Calculated properties

1. quartz (SiO2) (P3221), sulfur dopant on an oxygen site, charge +1, spin 1/2, about C1 symmetry, nucleus: O with 2 Si at 1.62 Å, 3.31 Å from the atom with the most spin: PBEsol on HSE06 geometries Fermi contact hyperfine coupling a_iso of ¹⁷O -5.08 MHz, b(¹⁷O) in A∥ = a + 2b -2.77 MHz, electric quadrupole interaction constant eQV_zz/h of O-17 -4.97 MHz, spin density integrated over the atom's Voronoi cell 0.020 electrons
2. monoclinic HfO2 (P21/c), nickel dopant on a hafnium site, charge +2, spin 1, about C1 symmetry, nucleus: O with 3 Hf at 2.06 to 2.12 Å, 4.67 Å from the atom with the most spin: PBEsol on HSE06 geometries (remark: a lower, rearranged state exists) Fermi contact hyperfine coupling a_iso of ¹⁷O -4.45 MHz, b(¹⁷O) in A∥ = a + 2b -8.47 MHz, electric quadrupole interaction constant eQV_zz/h of O-17 -0.97 MHz, spin density integrated over the atom's Voronoi cell 0.110 electrons